First-principles data

compound & case & functional & remark & result \\
\hline
gaseous SiF3(NHMe) & name: trifluoro(methylamino)silane & B2GP-PLYP-D3(BJ)//ωB97X-D3(BJ) & not checked against measurements & vertical ionization energy 10.32 eV; adiabatic ionisation potential (AIP) 9.62 eV \\
gaseous SiH(NiPr2) & name: (diisopropylamido)hydridosilicon & r2SCAN-D4//ωB97X-D3(BJ) & not checked against measurements & vertical ionization energy 7.90 eV; adiabatic ionisation potential (AIP) 7.42 eV \\
gaseous SiHF2 & name: difluorosilyl radical & CCSD(T)//ωB97X-D3(BJ) & not checked against measurements & vertical ionization energy 9.64 eV; vertical EA 1.08 eV; vertical detachment energy (VDE) of the anion 2.31 eV \\
gaseous Pd(acac)2 & name: bis(acetylacetonato)palladium & ωB97M-V//ωB97X-D3(BJ) & not checked against measurements & vertical ionization energy 8.12 eV; adiabatic ionisation potential (AIP) 7.83 eV; adiabatic electron affinity (AEA) 1.17 eV; vertical detachment energy (VDE) of the anion 2.34 eV \\
gaseous Mo(allyl)(CO)2 & name: (allyl)dicarbonylmolybdenum & ωB97M-V//ωB97X-D3(BJ) & not checked against measurements; a ground state's spin is unsure & vertical ionization energy 7.18 eV; adiabatic ionisation potential (AIP) 6.60 eV; vertical EA 1.37 eV; adiabatic electron affinity (AEA) 1.66 eV \\
gaseous AlCl(OMe) & name: chloro(methoxo)aluminium & PBE0-D3(BJ)//ωB97X-D3(BJ) & not checked against measurements & vertical ionization energy 8.70 eV; adiabatic ionisation potential (AIP) 7.44 eV; vertical EA 1.38 eV; adiabatic electron affinity (AEA) 1.85 eV; vertical detachment energy (VDE) of the anion 2.34 eV \\
gaseous Zn(GeH3)Cl & name: chloro(germyl)zinc & CCSD(T)//ωB97X-D3(BJ) & not checked against measurements & vertical ionization energy 10.41 eV; adiabatic ionisation potential (AIP) 9.77 eV; adiabatic electron affinity (AEA) 0.65 eV; vertical detachment energy (VDE) of the anion 1.70 eV \\
gaseous Hf(NMe2)2 & name: bis(dimethylamido)hafnium & CCSD(T)//ωB97X-D3(BJ) & not checked against measurements & vertical ionization energy 6.10 eV; adiabatic ionisation potential (AIP) 5.95 eV \\
gaseous In(SH)3 & name: tris(sulfanyl)indium & CCSD(T)//ωB97X-D3(BJ) & not checked against measurements & vertical ionization energy 9.83 eV; adiabatic ionisation potential (AIP) 9.29 eV; vertical EA 0.37 eV; adiabatic electron affinity (AEA) 1.51 eV; vertical detachment energy (VDE) of the anion 2.55 eV \\
gaseous RuHF2 & name: difluorohydridoruthenium & CCSD(T)//ωB97X-D3(BJ) & not checked against measurements & vertical ionization energy 10.71 eV; adiabatic ionisation potential (AIP) 10.65 eV; vertical EA 1.89 eV; adiabatic electron affinity (AEA) 2.00 eV; vertical detachment energy (VDE) of the anion 2.12 eV \\
gaseous TiF4(NCMe) & name: (acetonitrile)tetrafluorotitanium & ωB97M-V//ωB97X-D3(BJ) & not checked against measurements & vertical ionization energy 13.26 eV; adiabatic IE with rearrangement upon ionization 10.96 eV; vertical EA 0.10 eV; electron affinity (adiabatic, anion in loosely held pieces) 1.75 eV; anion VDE (anion is a weakly bound complex of fragments) 3.26 eV \\
gaseous Cr(CO)6 & name: hexacarbonylchromium & PBE0-D3(BJ)//ωB97X-D3(BJ) & - & vertical ionization energy 8.59 eV \\